DFT results

With optB88-vdW//rev-vdW-DF2, we obtain for SiF4* on Si-terminated Mo3Si(110) precovered with 14.8 Si*/nm² (A = 1.35 nm²) (remark: the same calculation in rev-vdW-DF2 missed its lab check on clean surfaces; the layer has a lower arrangement that the search missed) an adsorption energy (negative if bound) of -0.35 eV and a change in adsorption energy from the clean surface (positive if weaker) of -0.06 eV. With rev-vdW-DF2//r²SCAN+rVV10, we obtain for SiH2(NEt2)2 adsorbed on a free monolayer of h-BN (associative (non-dissociative) adsorption at 0.74 nm⁻²) (remark: not checked against measurements) an adsorption energy (negative if bound) of -0.60 eV. With RPBE//rev-vdW-DF2, we obtain for Ru(acac)3 adsorbed on Ru(10-15) precovered with 5.9 NH per nm² (1.69 nm² cell, acac: acetylacetonate) (remark: the same calculation in rev-vdW-DF2 missed its lab check on clean surfaces; the layer rearranges into a higher form than its reference, and a lower one may exist; the search may have missed a lower arrangement of the layer) an adsorption energy (negative if bound) of 2.30 eV and a change in adsorption energy from the clean surface (positive if weaker) of 3.75 eV. Calculations on vtms adsorbed on Al/Cu-terminated θ-CuAl2(101) (vtms: vinyltrimethylsilane, SiC5H12) with r²SCAN+rVV10//rev-vdW-DF2 (remark: the same calculation in rev-vdW-DF2 missed its lab check) yield an adsorption energy (negative if bound) of -1.03 eV and a formation energy (against CH4(g), SiH4(g) and H2(g)) of 2.44 eV. Calculations on the N2 adsorbate on Rh(111) precovered with acetylacetonate (acac) at an areal density of 1.9 nm⁻² (1.57 nm² cell, acac: acetylacetonate) with r²SCAN+rVV10//rev-vdW-DF2 (remark: the same calculation in rev-vdW-DF2 missed its lab check on clean surfaces; the slab's lower magnetic state isn't used) yield an adsorption energy (negative if bound) of -0.81 eV. With RPBE, we obtain for methanol adsorbed on clean TiC(100) (associative (non-dissociative) adsorption at 0.82 nm⁻²) (remark: the same calculation in r2SCAN+rVV10 missed its lab check) an adsorption energy (negative if bound) of -0.23 eV. Calculations on SiMe3Cl adsorbed on bare α-Al2O3(1-102) (coverage 0.82 per nm², intact) with rev-vdW-DF2//r²SCAN+rVV10 (remark: not checked against measurements; at best metastable, as a reacted form is lower in r2SCAN+rVV10) yield an adsorption energy (negative if bound) of -0.78 eV. With ωB97M-V//r²SCAN+rVV10, we obtain for SiH3(NMe2) adsorbed on amorphous Ta2O5 with 4.7 OH per nm² (associative (non-dissociative) adsorption at 0.79 nm⁻²) (remark: not checked against measurements; one small patch, and a learned potential made the glass; the surface is metastable, as it has a lower form) an adsorption energy (negative if bound) of -1.42 eV. With r²SCAN+rVV10//rev-vdW-DF2, we obtain for PF3 on P-precovered (6.2 P/nm²) Ru/Si-terminated CsCl-type RuSi(110) (A = 0.97 nm²) (remark: the same calculation in rev-vdW-DF2 missed its lab check on clean surfaces) an adsorption energy (negative if bound) of -1.04 eV and a change in adsorption energy from the clean surface (positive if weaker) of 0.84 eV. With RPBE//rev-vdW-DF2, we obtain for AlI3_ad on the NiAl(110) facet terminated by both Al and Ni and already bearing CH2CHCH2 at a surface density of 3.2 nm⁻² (A = 0.94 nm²) (remark: the same calculation in rev-vdW-DF2 missed its lab check on clean surfaces; the layer rearranges into a higher form than its reference, and a lower one may exist) an adsorption energy (negative if bound) of 0.32 eV. With RPBE-D3//r²SCAN+rVV10, we obtain for Ru(EtCp)2 adsorbed on GaN(0001), with NH2 on three in four of the top Ga atoms and NH3 on the rest (associative (non-dissociative) adsorption at 0.95 nm⁻²) (remark: not checked against measurements; the slab has an unscreened polarization field) an adsorption energy (negative if bound) of -0.75 eV. With r²SCAN+rVV10, we obtain for CoCp2 adsorbed on bare Ni(111) (associative (non-dissociative) adsorption at 1.20 nm⁻²) (remark: this method missed its lab check; partly dissociated, with a bond stretched by over 18%) an adsorption energy (negative if bound) of -2.30 eV. With rev-vdW-DF2, we obtain for the AlHF2 adsorbate on the Al/Ru-terminated RuAl(110) facet (remark: this method missed its lab check) an adsorption energy (negative if bound) of -2.70 eV and a formation energy (against Al(s), HF(g) and H2(g)) of -4.91 eV. Calculations on the β-Si3N4(10-10) surface bearing 4.5 NH2 and 4.5 NH per nm², with adsorbed BCl3 (associative (non-dissociative) adsorption at 0.76 nm⁻²) with HSE06-D3//r²SCAN+rVV10 (remark: not checked against measurements) yield an adsorption energy (negative if bound) of -1.91 eV. Calculations on Ti(OiPr)4 adsorbed on fluorinated rutile TiO2(110), with 5.2 terminal F and 5.2 bridging F per nm² (associative (non-dissociative) adsorption at 0.65 nm⁻²) with rev-vdW-DF2//r²SCAN+rVV10 (remark: not checked against measurements; partly dissociated, with a bond stretched by over 18%; depends on the slab's thickness; the surface is metastable, as it has a lower form; at best metastable, as a reacted form is lower in r2SCAN+rVV10) yield an adsorption energy (negative if bound) of -0.69 eV. Calculations on Mo((CH3)3CN)2(N(CH3)2)2 adsorbed on Mo(321) precovered with 9.0 NH per nm² (A = 1.67 nm²) with r²SCAN+rVV10//rev-vdW-DF2 (remark: the same calculation in rev-vdW-DF2 missed its lab check on clean surfaces; the layer rearranges into a higher form than its reference, and a lower one may exist; it may split as it lands; the search may have missed a lower arrangement of the layer) yield an adsorption energy (negative if bound) of -2.49 eV. With HSE06-D3//r²SCAN+rVV10, we obtain for AlMe2(OiPr) adsorbed on α-cristobalite SiO2(101) with 4.9 F per nm² (coverage 0.61 per nm², intact) (remark: not checked against measurements; counts from the monomer, though the vapour can be largely dimers) an adsorption energy (negative if bound) of -1.30 eV. Calculations on N2O(ads) on Ir(111) at a preadsorbed hfac coverage of 1.9 nm⁻² (1.61 nm² cell, hfac: hexafluoroacetylacetonate) with r²SCAN+rVV10//rev-vdW-DF2 (remark: the same calculation in rev-vdW-DF2 missed its lab check on clean surfaces) yield an adsorption energy (negative if bound) of -0.73 eV. With RPBE//rev-vdW-DF2, we obtain for AlH3(N(CH3)3) adsorbed on Al-terminated Al3Ti(110) precovered with 3.6 CH3CH(CH3)O per nm² (A = 1.4 nm²) (remark: the same calculation in rev-vdW-DF2 missed its lab check on clean surfaces; the layer rearranges into a higher form than its reference, and a lower one may exist) an adsorption energy (negative if bound) of 1.32 eV and a change in adsorption energy from the clean surface (positive if weaker) of 1.95 eV. With RPBE//rev-vdW-DF2, we obtain for the SiCl3CH3 adsorbate on the Co/Si-terminated CoSi2(110) facet (remark: the same calculation in rev-vdW-DF2 missed its lab check) an adsorption energy (negative if bound) of 0.26 eV and a formation energy (against CH4(g), SiH4(g), HCl(g) and H2(g)) of -1.70 eV. With RPBE//rev-vdW-DF2, we obtain for Al(acac)I2 adsorbed on Al-terminated Ni2Al3(10-11) (acac: acetylacetonate) (remark: the same calculation in rev-vdW-DF2 missed its lab check; some starts fell apart, so it may be short-lived) an adsorption energy (negative if bound) of -0.91 eV and a formation energy (against Al(s), CH4(g), H2O(g), HI(g) and H2(g)) of 1.61 eV. With rev-vdW-DF2, we obtain for CO on Si-terminated tetragonal WSi2(112) with 14.5 preadsorbed Si atoms/nm² (A = 1.24 nm²) (remark: this method missed its lab check on clean surfaces; the surface itself rearranges; the search may have missed a lower arrangement of the layer) an adsorption energy (negative if bound) of -1.14 eV and a change in adsorption energy from the clean surface (positive if weaker) of -0.29 eV. Calculations on ZnEt2 adsorbed on fluorinated monoclinic ZrO2(001), with 7.5 bridging F per nm² (coverage 0.93 per nm², intact) with RPBE-D3//r²SCAN+rVV10 (remark: not checked against measurements) yield an adsorption energy (negative if bound) of -0.72 eV. Calculations on NO on the 2×1 reconstructed Ge(100) surface terminated by one H per dimer atom (associative (non-dissociative) adsorption at 0.78 nm⁻²) with RPBE-D3//r²SCAN+rVV10 (remark: not checked against measurements; at best metastable, as a reacted form is lower in r2SCAN+rVV10) yield an adsorption energy (negative if bound) of -0.18 eV.